Calculated properties

- Au2In [#139]: r2SCAN bulk modulus 98 GPa
- Mg3ScN3 [R-3]: r2SCAN density 3.12 g/cm³, energy above competing phases 206 meV/atom, cohesive energy 4.44 eV/atom